First-principles data

low-density amorphous InGaZnO<sub>4</sub> (5.24 g/cm³), O atom (neighbours Ga at 1.92 Å (which has 4 O), Ga at 1.94 Å (4 O), Zn at 2.00 Å (3 O), Zn at 2.34 Å (4 O); 2.68 Å from the defect) at an O vacancy (charge 0; the missing O was bonded to 2 In and 2 Zn; nearest metals In at 1.7 Å, Zn at 1.9 Å, In at 2.1 Å, Zn at 2.1 Å and Ga at 3.4 Å), smeared by 1 eV, energy axis anchored to the peak position measured for ZnO
functional: r²SCAN with a full core hole
remark: not checked against measurements; a learned potential made the glass
σ<sub>peak</sub> (O K-edge absorption, 1st of 3 peaks): 1.44 Mb
O K-edge absorption cross section at the 2nd of 3 peaks: 0.64 Mb
O K-edge XANES intensity at the top of peak 3 of 3 (as a cross section): 0.57 Mb

amorphous In-Ga-Zn oxide (In:Ga:Zn = 1:3:2), O atom (neighbours Ga at 1.95 Å (which has 5 O), Zn at 1.96 Å (4 O), Zn at 2.00 Å (4 O), In at 2.20 Å (5 O)), defect-free, quenched sample 3, 1 eV broadening, energy scale calibrated to ZnO's measured peak
functional: LAK with a full core hole on r²SCAN geometries
remark: not checked against measurements; a learned potential made the glass
σ<sub>peak</sub> (O K-edge absorption, 1st of 3 peaks): 1.13 Mb
O K-edge absorption cross section at the 2nd of 3 peaks: 0.85 Mb
O K-edge XANES intensity at the top of peak 3 of 3 (as a cross section): 0.73 Mb

amorphous multicomponent oxide with In, Ga and Zn cations in a mole ratio of 3:1:1, O atom (neighbours Zn at 2.00 Å (which has 4 O), In at 2.10 Å (5 O), In at 2.16 Å (6 O), In at 2.53 Å (6 O)), non-defective cell, melt-quench realization 4, spectrum broadened by 1 eV, photon energies calibrated using the experimental ZnO peak
functional: LAK with a full core hole on r²SCAN geometries
remark: not checked against measurements; a learned potential made the glass
σ<sub>peak</sub> (O K-edge absorption, 1st of 3 peaks): 1.21 Mb
O K-edge absorption cross section at the 2nd of 3 peaks: 0.78 Mb
O K-edge XANES intensity at the top of peak 3 of 3 (as a cross section): 0.47 Mb

amorphous In-Ga oxide (In:Ga = 1:1), O atom (neighbours Ga at 1.81 Å (which has 4 O), In at 2.11 Å (6 O), In at 2.16 Å (6 O)), defect-free, quenched sample 2, rearranged to a lower form, 1 eV broadening, energy scale calibrated to ZnO's measured peak
functional: LAK with a full core hole on r²SCAN geometries
remark: not checked against measurements; a learned potential made the glass
σ<sub>peak</sub> (O K-edge absorption, 1st of 2 peaks): 1.02 Mb
O K-edge absorption cross section at the 2nd of 2 peaks: 0.78 Mb

amorphous multicomponent oxide with In, Ga and Zn cations in a mole ratio of 4:1:1, O atom (neighbours In at 2.05 Å (which has 6 O), In at 2.11 Å (6 O), In at 2.15 Å (6 O)), non-defective cell, melt-quench realization 4, spectrum broadened by 1 eV, photon energies calibrated using the experimental ZnO peak
functional: r²SCAN with half a core hole
remark: not checked against measurements; a learned potential made the glass
σ<sub>peak</sub> (O K-edge absorption, 1st of 4 peaks): 0.76 Mb
O K-edge absorption cross section at the 2nd of 4 peaks: 0.87 Mb
O K-edge XANES intensity at the top of peak 3 of 4 (as a cross section): 0.97 Mb
peak absorption cross section σ<sub>peak</sub> at the oxygen K edge (4th peak out of 4): 0.47 Mb

amorphous In-Zn oxide (In:Zn = 1:3), O atom (neighbours Zn at 1.85 Å (which has 4 O), Zn at 1.86 Å (4 O), In at 2.02 Å (6 O); 3.45 Å from the defect) at an O vacancy (charge +2; the missing O was bonded to 4 Zn; nearest metals Zn at 2.4 Å, Zn at 2.5 Å, Zn at 2.6 Å, Zn at 2.6 Å and Zn at 3.3 Å), 1 eV broadening, energy scale calibrated to ZnO's measured peak
functional: r²SCAN with a full core hole
remark: not checked against measurements; a learned potential made the glass; includes a lasting rearrangement of the glass
σ<sub>peak</sub> (O K-edge absorption, 1st of 5 peaks): 0.74 Mb
O K-edge absorption cross section at the 2nd of 5 peaks: 0.75 Mb
O K-edge XANES intensity at the top of peak 3 of 5 (as a cross section): 0.69 Mb
peak absorption cross section σ<sub>peak</sub> at the oxygen K edge (4th peak out of 5): 0.72 Mb
peak absorption cross section σ<sub>peak</sub> at the oxygen K edge (5th peak out of 5): 0.50 Mb

amorphous multicomponent oxide with In, Ga and Zn cations in a mole ratio of 1:1:4, O atom (neighbours Zn at 1.87 Å (which has 4 O), Zn at 2.07 Å (4 O), In at 2.10 Å (5 O), Zn at 2.44 Å (5 O); 3.99 Å from the defect) at an O vacancy (charge 0; the missing O was bonded to 1 Ga and 2 Zn; nearest metals Ga at 1.5 Å, Zn at 1.7 Å, Zn at 1.7 Å, Zn at 3.4 Å and Zn at 3.4 Å), smeared by 1 eV, energy axis anchored to the peak position measured for ZnO
functional: LAK with a full core hole on r²SCAN geometries
remark: not checked against measurements; a learned potential made the glass
σ<sub>peak</sub> (O K-edge absorption, 1st of 3 peaks): 0.77 Mb
O K-edge absorption cross section at the 2nd of 3 peaks: 0.85 Mb
O K-edge XANES intensity at the top of peak 3 of 3 (as a cross section): 0.69 Mb